DFT results

compound  symmetry  theory  absorption threshold for vertical transitions at α = 1 μm⁻¹ [eV]  theoretical absorption onset energy minus bandgap [eV]  absorption threshold for vertical transitions at α = 10 μm⁻¹ [eV]  α at 589 nm (direct transitions only) [per μm]  photovoltaic efficiency limit of a 0.5 μm film from direct optical transitions [%]
GaScSr2O5  Ima2  r2SCAN shifted to the HSE06 gap  5.12  0.62  5.85  0.00  0.0